DFT results

formula & space group & system & method & remark & result \\
\hline
Lu2 O2 Te1 & No. 164 & under biaxial strain of +1% in the (101̄0) plane, other dimensions fixed & PET-OMat-S (machine-learned potential) & - & lowest optical phonon frequency at Γ (imaginary shown as negative) 93.65 cm⁻¹ \\
Cu1 Ta1 Ti1 & No. 129 & external pressure of 6 GPa & EAM (force field) & - & lowest optical phonon frequency at Γ (imaginary shown as negative) 95.21 cm⁻¹ \\
Ag1 Au1 Cs6 O2 & No. 187 & - & r²SCAN & - & lowest optical phonon frequency at Γ (imaginary shown as negative) 17.61 cm⁻¹ \\
Sb2 Sc1 V2 Zr1 & No. 107 & - & PET-OMAD-S (machine-learned potential) & - & lowest optical phonon frequency at Γ (imaginary shown as negative) 82.92 cm⁻¹ \\
rhombohedral β-CuCNS & - & uniaxial strain ∥ [112̄0]: +2% & r²SCAN & - & lowest optical phonon frequency at Γ (imaginary shown as negative) 117.1 cm⁻¹; average ε∞ 4.565; directionally averaged long-wavelength refractive index 2.136 \\
graphite (C) & P63/mmc & - & rVV10 & - & lowest optical phonon frequency at Γ (imaginary shown as negative) 44.86 cm⁻¹ \\
Ba1 Cd1 Mg1 & No. 187 & - & BLYP & doubtful: it relaxed to a cell whose proportions differ from the given one's by over 8% & lowest optical phonon frequency at Γ (imaginary shown as negative) 67.81 cm⁻¹ \\
Br6 Ca1 Na2 Pb1 & No. 146 & - & GGA-PBEsol & - & lowest optical phonon frequency at Γ (imaginary shown as negative) 42.36 cm⁻¹; average ε∞ 3.619; directionally averaged long-wavelength refractive index 1.902; ne − no 0.001 \\
CoInSi & P21/m & +3% biaxial strain in the (010) plane, other dimensions held & r²SCAN & - & lowest optical phonon frequency at Γ (imaginary shown as negative) 96.82 cm⁻¹ \\
Cs2 Ge2 O3 & No. 166 & - & MACE-MPA-0 (machine-learned potential) & - & lowest optical phonon frequency at Γ (imaginary shown as negative) -56.16 cm⁻¹ \\
Mo2 Ni1 Pt1 & No. 25 & - & EAM (force field) & - & lowest optical phonon frequency at Γ (imaginary shown as negative) 58.85 cm⁻¹ \\
Ba1 In2 Y1 & No. 123 & - & PET-OMAD-S (machine-learned potential) & - & lowest optical phonon frequency at Γ (imaginary shown as negative) 64.84 cm⁻¹ \\